{"formula": "cleavage of the GaI–O bond in gas-phase GaOI", "xc": "ωB97M-V//ωB97X-D3(BJ)", "remark": "not checked against measurements", "D_0 [eV]": 3.05}